Calculated properties

## TeSi3O8 in C2
MACE-MPA-0 (machine-learned potential) results
lowest optical phonon frequency at Γ (imaginary shown as negative): -43.47 cm-1